Computed values

Q: What does r2SCAN+rVV10 give for In₂MgS₃Se (space group P4₁, tetragonal)?
A: The shear modulus of elasticity is 27 GPa and the modulus of elasticity in tension is 71 GPa.

Q: What does HSE06 give for BaSrTe2 (space group P4/mmm)?
A: The calculated band gap Eg is 2.35 eV.